compound & space group & method & electron band mass [m_0] \\
\hline
BeMgSi₂AsP₃ & P1 & HSE06 & 0.36 \\